Simulation summary

r²SCAN predicts that Y4AlSeS2 (P2/m) has an Y–S nearest-neighbor distance of 2.80 Å, an Y–Al nearest-neighbor distance of 2.87 Å and an Y–Se nearest-neighbor distance of 2.91 Å.